crystal & system & theory & remark & result \\
\hline
AlN(10-10), with one NH2 on each top Al and one H on each top N & Al atom (bonded to 3 Cl, and to 2 N of the surface) of intact adsorbed AlCl3, coverage 1.08 per nm² & r²SCAN ΔSCF on r²SCAN+rVV10 geometries & its lab check passed, but had no case like this & Al 2p3/2 binding energy shift relative to the substrate peak 1.00 eV; Al 2p3/2 BE shift from the substrate line (initial-state part only) 0.61 eV; final-state term of ΔE$_{B}$(Al 2p3/2) relative to the substrate peak 0.39 eV \\
bare m-HfO$_{2}$(001) surface & Al atom (in C4H10Al; bonded to 2 C, and to 2 O of the surface) of reacted AlEt3 (split into C4H10Al (on Hf and O) and C2H5 (on Hf)), coverage = 0.95/nm2 & r²SCAN ΔSCF on r²SCAN+rVV10 geometries & not checked against measurements; the surface is metastable, as it has a lower form; other products may be lower & Al 2p3/2 BE shift vs. Al bonded to 3 C in AlEt3(g) -0.37 eV; initial-state part of the Al 2p3/2 shift (relative to Al bonded to 3 C in gaseous AlEt3) 0.87 eV; final-state (screening) part of the Al 2p3/2 shift (relative to Al bonded to 3 C in gaseous AlEt3) -1.24 eV \\
clean a-Al$_{2}$O$_{3}$ slab & surface Al atom (bonded to 4 O; 2.4 Å below the adsorbate-free surface's top heavy atom) beside reacted ZnEt2 (split into C2H5Zn (on O) and C2H5 (on Al)), coverage = 0.90/nm2 & r²SCAN ΔSCF on r²SCAN+rVV10 geometries & its lab check passed, but had no case like this; one small patch, and a learned potential made the glass; other products may be lower & Al 2p3/2 binding energy shift relative to the substrate peak 0.36 eV; Al 2p3/2 BE shift from the substrate line (initial-state part only) 0.33 eV; final-state term of ΔE$_{B}$(Al 2p3/2) relative to the substrate peak 0.03 eV \\
F- and NH-terminated amorphous Si$_{3}$N$_{4}$ (4.3 and 4.3 per nm², respectively) & Al atom (bonded to 3 C, and to N of the surface) of intact adsorbed AlMe3, coverage = 0.86/nm2 & r²SCAN ΔSCF on r²SCAN+rVV10 geometries & not checked against measurements; one small patch, and a learned potential made the glass; the surface is metastable, as it has a lower form & XPS chemical shift of Al 2p3/2 with respect to Al bound to 3 C in gaseous trimethylaluminium -2.59 eV; ΔBE_initial(Al 2p3/2) vs. Al bonded to 3 C in gas-phase AlMe3 -1.34 eV; core-hole screening contribution to the Al 2p3/2 BE shift, referenced to Al bonded to 3 C in gaseous Al(CH3)3 -1.25 eV \\